compound; symmetry; functional; shear modulus [GPa]; Young modulus [GPa]
Pr-Mg-Ni compound PrMg2Ni9; R-3m, no. 166; r2SCAN; 68; 175